{"formula": "Zn₃Sb₂O₆", "sg": "P2₁/c", "xc": "DFT (r2SCAN)", "static dielectric constant": 8}
{"formula": "Pd₃Ti₃Ge₂Si", "sg": "P-62m", "xc": "HSE12s", "remark": "doubtful: the average over energy may be far from the value at the Fermi level itself, and can even change the other way", "mean density of states in a window of roughly ±0.4 eV centred on EF [states/eV per atom]": 0.368}
{"formula": "rubidium tin chloride RbSnCl₃", "sg": "P2₁/m", "case": "(100) slab, film 16.5 angstroms in thickness", "xc": "DFT-PBEsol", "ionisation energy [eV]": 5.9}
{"formula": "intermetallic TiNb₃Co₈", "sg": "P3m1", "case": "Sn-for-Nb substitution (Sn_{Nb}) (next to 12 Co and 4 Nb), substituted fraction x = 1/9", "xc": "MACE-MPA-0 (machine-learned potential)", "substitution energy [eV]": 0.4}
{"formula": "intermetallic ScPd₂Ga", "sg": "P6₃/mmc", "case": "(11-20) slab, film 10.6 angstroms in thickness", "xc": "DFT-PBEsol", "E_vac − EF [eV]": 4.3}
{"formula": "intermetallic Fe₃Ni₄Ga", "sg": "I4/mmm", "xc": "DFT-PBEsol", "lowest Γ-point phonon frequency excluding acoustic modes (imaginary reported as negative) [cm⁻¹]": 144.3}
{"formula": "AlSb", "sg": "F-43m", "case": "Cr substituting for Al, 1 in 16", "xc": "DFT-PBEsol", "net μ_spin per cell [μ_B]": 3, "largest local magnetic moment (spin contribution) [μ_B]": 3.167}
{"formula": "ZnInPS", "sg": "R3m", "case": "(11-20) surface, 16.0 Å film", "xc": "DFT-PBEsol", "specific surface energy [J/m²]": 0.5}